DFT results

| Formula | Method | Remark | Work of separation [J/m²] |
|---|---|---|---|
| fcc Cu Σ3 (11 11 -7)/(-1 -1 17) [1-10] asymmetric tilt grain boundary | r2SCAN | not checked against measurements | 2.92 |